First-principles data

Within mBEEF, LiNiLa2Ge4 (space group Amm2, #38) (on the lattice of La2NiCuGe4) is found to have a DOS near E_F (about ±0.2 eV) of 0.318 states/eV per atom.
UFeAs2 (space group P4/nmm) (+2% uniaxial strain along [100]) was studied in DFT-LDA, where its DOS near E_F (about ±0.2 eV) equals 1.562 states/eV per atom and its highest spin magnetic moment among all atomic sites equals 0.000 Bohr magnetons.
SnHfSSe3 (space group Cm, #8) was studied in optPBE-vdW, where its DOS near E_F (about ±0.2 eV) equals 0.221 states/eV per atom.
Within DFT-LDA, Pt2PbS3Se3 (space group Cm, #8) is found to have a DOS near E_F (about ±0.2 eV) of 0.112 states/eV per atom.
Within r2SCAN meta-GGA, Cu4Si (space group I4/m) (+1% uniaxial strain along [110]) is found to have a DOS near E_F (about ±0.2 eV) of 0.245 states/eV per atom.
Within SCAN, RuLaK2O6 (space group Fm-3m, #225) is found to have a DOS near E_F (about ±0.2 eV) of 0.473 states/eV per atom.
Within DFT-LDA, PtSnNbSe6 (space group R3, #146) is found to have a DOS near E_F (about ±0.2 eV) of 0.418 states/eV per atom.
Within BEEF-vdW, Au2AgCu2Zn2 (space group C2/m) is found to have a DOS near E_F (about ±0.2 eV) of 0.280 states/eV per atom.